First-principles data

[DFT (r2SCAN)] amorphous indium zinc oxide with an atomic In:Zn ratio of 2:1, O atom (of a hydroxyl; neighbours Zn at 2.05 Å (which has 4 O), In at 2.21 Å (5 O), In at 2.26 Å (4 O); H at 0.975 Å; 0.97 Å from the defect) at interstitial H (charge -1; as a hydroxyl; nearest metals Zn at 2.5 Å, Zn at 2.6 Å, Zn at 2.6 Å, In at 2.7 Å and In at 2.8 Å) (remark: not checked against measurements; a learned potential made the glass; it may ionize in a larger cell; metals trap two of the electrons, and in HSE06 such forms are almost never as stable as charge +1; without the cell's charged background, about 0.2 eV higher per unit of positive charge; with the core hole its sign may differ): initial-state oxygen 1s core-electron binding energy minus its mean value in the film without defects = 1.06 eV, initial-state ΔBE(O 1s) vs. the same atom without the defect = 0.40 eV
[DD-PBE0] Si substituting for Hf at the (101) twin boundary in monoclinic HfO2, defect charge 0, 1 atom per 0.82 nm² of GB plane (remark: not checked against measurements): solute-induced change in the work of separation per solute atom in the Rice-Wang model, lowest-energy site on either fracture surface (negative = embrittling) = -0.99 eV
[LAK on r²SCAN geometries] heavily tantalum-doped β-Ga2O3 (C2/m) with dopants occupying 4.17% of the gallium sites (1.6×10²¹ atoms/cm³), periodic supercell, dopant charge state q = 0, site next to 6 O, undoped r2SCAN cell parameters, site point group m, SOC not included (remark: the same calculation in HSE06 missed its lab check): ε_F − ε_v = 4.660 eV, blue shift of the absorption edge = 1.428 eV, electron optical mass = 0.502 m0, unscreened plasma energy ħω_p = 2.09 eV
[PBE0-D3(BJ)//ωB97X-D3(BJ)] gaseous MnEt(CO)4⁺, doublet, cation of: tetracarbonyl(ethyl)manganese: ΔE_elec (quartet − doublet) = 0.70 eV
[HSE06 on r²SCAN+rVV10 geometries] ZnCl2/PtS2 bilayer with CdI2-type ZnCl2 over PtS2, antiparallel, in AbC BaC stacking, stacking listed bottom to top, anions in uppercase, layers strained to a common in-plane lattice constant (remark: not checked against measurements): VBM energy at 0.50 of the way from Γ to K, with the vacuum level above the slab set to zero = -6.935 eV, layer-projected weight of the valence band maximum (VBM) on layer 1 from the bottom = 99 %, layer-projected weight of the valence band maximum (VBM) on layer 2 from the bottom = 1 %, conduction-band minimum E_CBM at fractional position 0.46 along Γ→M, with the vacuum level above set to zero = -4.254 eV, wavefunction weight on layer 1 from the bottom at the conduction band edge E_c = 99 %, wavefunction weight on layer 2 from the bottom at the conduction band edge E_c = 1 %
[DLPNO-CCSD(T)/CBS//B3LYP-D4 plus ωB97M-V/SMD solvation] aqueous Si-O scission with HF as the etching species (Si(OH)3-OSi(OH)3 cluster for SiO2), no further explicit waters, etchant at 1 mol/L, associative path (remark: this method missed its lab check; the change with temperature is unreliable): log10 of the Eyring rate constant per bond (s⁻¹) at 80 °C and 1 M etchant = -3.4
[PBEsol on HSE06 geometries] diamond cubic Si in Fd-3m, Au on Si's site next to Te on Si's site, charge 0, spin 1/2, about Cs symmetry, nucleus: Au with 3 Si at 2.35 to 2.38 Å and 1 Te at 2.75 Å, part of the defect and with the most spin (remark: transition-metal guests' couplings missed their lab check; the orbital term is left out, and may be large): ¹⁹⁷Au isotropic hyperfine coupling constant = -16.3 MHz, dipolar part T of the ¹⁹⁷Au hyperfine coupling (A∥ = a_iso + 2T) = 16.5 MHz
[HSE06 on r²SCAN geometries] amorphous Ga-Zn oxide (Ga:Zn = 1:1), O atom (bonded to 2 Ga and 1 Zn; 2.67 Å from the defect) at interstitial H (charge +1; as a hydroxyl; nearest metals Ga at 2.4 Å, Ga at 2.5 Å, Zn at 2.8 Å, Zn at 2.8 Å and Ga at 3.0 Å) (remark: such values missed their lab check; a learned potential made the glass): C_Q (e²qQ/h) of ¹⁷O = 5.37 MHz
[hybrid DFT (HSE06)] β-gallia in C2/m, No. 12, sulfur–vacancy complex (S_O–V_O), charge +1, spin 1/2, on the O site with 3 Ga at a mean 1.91 Å and the O site with 3 Ga at a mean 1.91 Å, about C1 symmetry, nucleus: S with 3 Ga at 2.19 to 2.37 Å, part of the defect, 2.78 Å from the atom with the most spin (remark: this charge is never the stable one): ³³S quadrupolar coupling constant C_Q = 6.27 MHz, EFG asymmetry parameter η = 0.53, Voronoi atomic spin population ρ = 0.074 electrons, atomic s spin population ρ_s (PAW sphere) = 0.012 electrons, p-projected spin magnetization within the atom's PAW sphere = 0.037 electrons, N_d↑ − N_d↓ in the atom's PAW sphere = 0.003 electrons
[PBEsol on r²SCAN+rVV10 geometries] freestanding ZrO2 membrane with (101) faces and 6 cation layers, derived from the tetragonal P42/nmc polymorph, bare surfaces, dopants in the topmost cation plane, 1 La_Zr and 1 F_O per 45 Å² cell, indexing cell 3.6 × 3.6 × 5.2 Å (remark: not checked against measurements): solution energy of La taking up hexagonal La2O3 and HF and giving off monoclinic ZrO2 and H2O = -2.655 eV per La, change in E_vac(dopant side) − E_vac(far side) due to doping = -0.41 eV
[r²SCAN with semicore states] amorphous indium gallium oxide with an atomic In:Ga ratio of 2:1, O atom (bonded to 3 In and 1 Ga at 2.10 to 2.36 Å), pristine structure from quench run 4 (remark: such values missed their lab check; a learned potential made the glass): C_Q (e²qQ/h) of ¹⁷O = 2.92 MHz
[RPBE on rescaled rev-vdW-DF2 geometries] single Ga-for-Ti substitution 0.2 Å under the mixed Si–Ti termination of Ti5Si3(0001) (remark: the same calculation in rev-vdW-DF2 missed its lab check on pure metals): substitutional incorporation energy (Ga source: gaseous GaH3 minus 3/2 H2, Ti sink: crystalline Ti) = -0.91 eV, segregation energy relative to the equivalent site 5.1 Å below the surface (negative if this site is favored) = -1.50 eV
[HSE06 ΔSCF] nitrided SiO2 layer on (11-20)-oriented 4H-SiC, C atom (bonded to 1 C at 1.63 Å and 3 Si at 1.91 to 1.95 Å; bonded to the added C; 3.6 Å into the 4H-SiC from the interface) at C on Si's site (charge 0; 2.3 Å into the 4H-SiC from the interface) in a stack (remark: atoms' shifts narrowly missed their lab check; one small model of the interface): C 1s core-level shift relative to the mean binding energy inside defect-free 4H-SiC = 0.70 eV
[rev-vdW-DF2] CO2 on the Si-terminated tetragonal WSi2(112) surface at an initial O coverage of 12.9 atoms/nm², supercell area of 1.24 nm² (remark: this method missed its lab check on clean surfaces; the surface itself rearranges; the layer rearranges into a higher form than its reference, and a lower one may exist; may include a further rebuilding of the surface): adsorption energy E_ads (negative = bound) = -0.78 eV, adsorption energy penalty vs. the clean surface (positive = weaker binding) = 0.21 eV
[PW6B95-D3(BJ)//ωB97X-D3(BJ)] gas-phase reaction Zr(OH)2Cl2 + H2O → Zr(OH)3Cl + HCl (remark: the same calculation in ωB97M-V missed its lab check on transition metals' reaction enthalpies): enthalpy of reaction at 298 K = 31.6 kJ/mol
[rev-vdW-DF2] clean germanium (100) surface with p(2×2) dimer buckling, band of the rock of CH3 bonded to N (the 3rd highest in wavenumber of 4 such; one mode per cell) at the reacting site after the step SiMe3(NMe2) → SiMe3* + NMe2*, 1.3 nm² surface cell (remark: not checked against measurements; the product may have lower forms): infrared intensity I_⊥ (per cell, field perpendicular to the surface plane) = 0.0 km/mol
[ωB97M-V//r²SCAN+rVV10] MgCl2 (10-14) surface, reaction Mg* + CNCH3(g) → Mg(CNCH3)* at a top Mg atom (originally bonded to 5 Cl), 1.56 nm² supercell (remark: not checked against measurements): energy change on ligand uptake = -0.84 eV
[DFT (r2SCAN)] tungsten monocarbide (WC) in P-6m2, No. 187, substitutional osmium impurity at the tungsten site: net Bader charge of osmium = 0.61 e, local magnetic moment on Os = 0 μB, Ω_rel = -1.4 Å^3, minimum Os-C distance = 2.19 Å, minimum Os-W distance = 2.84 Å
[r²SCAN on HSE06 geometries] aluminium nitride (AlN), magnesium–zirconium complex (Mg_Al–Zr_Al), charge +1, spin 1/2, about Cs symmetry, nucleus: Zr with 5 N at 2.03 to 2.91 Å, part of the defect, 5.03 Å from the atom with the most spin: ⁹¹Zr quadrupole coupling constant C_Q = -14.8 MHz, Voronoi atomic spin population ρ = 0.003 electrons
[DFT (r2SCAN)] a-In–Ga–Zn–O with cation ratio In:Ga:Zn = 3:1:1, O atom (bonded to 3 In and 1 Ga; 2.72 Å from the defect) at an O vacancy holding two H (charge 0; as two H on metals; the missing O was bonded to 4 In; nearest metals In at 2.1 Å, In at 2.2 Å, In at 2.4 Å, In at 2.6 Å and In at 3.8 Å) (remark: not checked against measurements; a learned potential made the glass; the structure isn't a minimum in HSE06; with the core hole its sign may differ): initial-state oxygen 1s core-electron binding energy minus its mean value in the film without defects = -0.06 eV, initial-state ΔBE(O 1s) vs. the same atom without the defect = -0.21 eV
[DFT (r2SCAN)] Al at the coincidence interface of Ru(0001) with N-terminated WC-type TaN(0001), one solute atom per 1.01 nm², matched at 16:13 surface cells, rotated by 13.9°, TaN strained by 2.2% and 2.2% (remark: this method missed its lab check; an idealized interface, with no sites tried inside the TaN; the fracture surfaces are metastable): change in Griffith work of interfacial separation per solute atom (Rice-Wang, negative if embrittling), solute on the ruthenium fracture surface = -0.07 eV, solute-induced change in work of separation, with the solute on the Ru side after fracture = -0.01 J/m²
[hybrid DFT (HSE06)] interstitial C atom near the interface of a Si4O5N2 layer on Si(001), 0.7 Å into the Si from interface 2, bonded to 1 H + 3 Si at charge +2, bonded to 3 Si at charge -2 (remark: one site in one model; the defect moves or rebonds away from this site; this method missed its lab check): effective electron correlation energy, U_eff, of the defect in charge state +1 = 0.14 eV
[PBEsol on HSE06 geometries] hafnium zirconate (HfZrO4) in Pc, No. 7, lanthanum–titanium complex (La_Zr–Ti_Hf), polar orthorhombic phase, Hf and Zr in alternate (001) planes, charge 0, spin 1/2, about C1 symmetry, nucleus: La with 8 O at 2.31 to 2.82 Å, part of the defect, 4.44 Å from the atom with the most spin (remark: a lower, rearranged state exists; the isotropic part lacks core polarization): A_iso(¹³⁹La) = 43.2 MHz, anisotropic ¹³⁹La hyperfine coupling constant b (A∥ = a + 2b) = 30.7 MHz
[HSE06 ΔSCF on r²SCAN+rVV10 geometries] bare wurtzite ZnO(10-10), Cl atom (bonded to 2 Zn of the surface; Cl-surface Zn 2.20 to 2.52 Å) of the adsorbed product of the step TiCl3* → TiCl2* + Cl* (earlier: TiCl4 dissociates at its bond to Cl), coverage 0.75 per nm² (remark: not checked against measurements; the product may have lower forms): Cl 2p3/2 binding energy shift relative to Cl bonded to Ti in gas-phase TiCl4 = -2.17 eV